First-principles data

[hybrid DFT (HSE06)] Rb2PtBr2I4 (I4/mmm), S substituting for Br, 1 in 8: net spin moment of the cell = 1 μB, largest spin moment on one atom = 0.509 μB
[MACE-MPA-0 (machine-learned potential)] Sc5C (R-3m), P substituting for C, 1 in 4: substitution energy = -0.77 eV
[OFR2] Au2Pt3 (P-3m1, No. 164), C_i^0 defect, 35-atom cell, Au-rich (remark: doubtful: it includes the strain energy of another functional's geometry): formation energy = 0.71 eV
[hybrid DFT (HSE06)] ScPd14Ag (P4/mmm), neutral Pd vacancy (site 5 of 5), 32-atom cell: density of states within about 0.4 eV of the Fermi level = 0.769 states/eV per atom
[DFT (PBEsol)] Pd2TaZn, slab model of the (110) surface, about 8 Å thick, with Rh for the outermost Pd: calculated band gap = 0.00 eV
[GW (G₀W₀@r2SCAN)] CdSTe2Zn2 (I-4m2, No. 119), Zn_i^0 defect, 30-atom cell: calculated widest gap near the Fermi level = 1.833 eV, calculated gap between filled and empty levels = 1.833 eV
[hybrid DFT (HSE06)] SrCaMgP2, (110) film, about 8 Å thick (on the ordered crystal's own axes): calculated smallest direct gap = 1.442 eV
[DFT (r2SCAN)] D022 niobium trialuminide, Sc_Nb defect, 20% Sc: lattice constant a = 3.853 Å, lattice constant c = 8.665 Å, mean distance from the doped site to its 12 nearest neighbours = 2.858 Å, change in volume per atom = 1.989 %
[HSEsol] In3Rh2 (P-3m1, No. 164): calculated band gap = 0.00 eV
[DFT (PBEsol)] As2FeP2Si4 (P1, No. 1): energy of mixing from FeSi4P4 and FeSi4As4 in the P1 structure = 13.15 meV/atom
[DFT (PBEsol)] CaAlAsO (P63mc): elastic Debye temperature = 434.2 K
[DFT (r2SCAN)] Ca2MgSr2(110) (I4/mmm, No. 139), 14.7 Å film: density of states within about 0.2 eV of the Fermi level = 1.019 states/eV per atom
[r2SCAN+rVV10] Ge4Se3Te (P2_1/m, No. 11): hole mass (harmonic mean over directions) = 0.455 m_e
[DFT (r2SCAN)] Ba2AlTaO6 (Fm-3m), neutral Ta-on-Al antisite, 40-atom cell, from the pure elements: formation energy = 2.36 eV
[hybrid DFT (HSE06)] rock-salt TaC (Fm-3m), Ca substituting for Ta, 1 in 27: density of states within about 0.4 eV of the Fermi level = 0.233 states/eV per atom
[DFT (PBEsol)] IrMg3Zn8 (P3m1, No. 156), V_Zn^0 defect (site 3 of 4), 36-atom cell, from the pure elements: formation energy = 0.37 eV
[PET-MAD-S 1.6 (machine-learned potential)] MgPd6Ag5 (Cmmm), (010) surface, 12.0 Å film: surface energy = 1.25 J/m²
[DFT (r2SCAN)] HfSi2Zr (Amm2, No. 38), As_Si defect (next to 4 Hf, 2 Si and 3 Zr), 1 in 12: substitution energy = 0.48 eV
[DFT (r2SCAN)] AuFe3N (Pm-3m, No. 221): magnetic moment = 1.62 μB per atom
[DFT (PBEsol)] MgO2V (C2/m, No. 12), v_V^0 defect, 32-atom cell (remark: doubtful: the moment doesn't fit the electron count, so bands are partly filled on this k-mesh): net spin moment of the cell = 2 μB, largest spin moment on one atom = 1.786 μB
[DFT (r2SCAN)] AgInScY (F-43m, No. 216), Sc_Y^0 defect, 32-atom cell, from the pure elements: formation energy = 0.15 eV
[DFT (r2SCAN)] NaMgSb (P4/nmm), Cd substituting for Na, 25% Cd: lattice constant a = 4.636 Å, lattice constant c = 7.465 Å, mean distance from the doped site to its 13 nearest neighbours = 3.555 Å, change in volume per atom = -2.509 %
[DFT (r2SCAN)] PdSb4Si2Ti8 (C2, No. 5), V_Si^0 defect, 30-atom cell, from the pure elements: formation energy = 4.19 eV
[DFT (r2SCAN)] Ag2ScY3(110) (P4/mmm, No. 123), 5.0 Å film: calculated band gap = 0.00 eV